Calculated properties

WCu4 (I4/m, No. 87); SevenNet-l3i5 (machine-learned potential); bulk modulus: 183 GPa